- GaTb₃O₆ (Cmc2₁), (1 1 0) surface plane, outermost layer O, subsurface Tb, from the bulk band edges: HSE (remark: 4f levels left out) ionization potential 6.2 eV
- MgHgS2 (R3m), (01-18) surface, ending in MgS (out of MgHgS2) over MgHgS2, from the bulk band edges: HSE ionization potential 6.5 eV
- YCuZnAs2 (P3m1), (10-12) surface, ending in As over Zn, from the bulk band edges: r²SCAN ionization potential 4.1 eV
- InAgTeSe (Cc), (0 1 0) surface plane, outermost layer InTeSe, subsurface Ag, from the bulk band edges: r2SCAN+rVV10 ionization potential 5.4 eV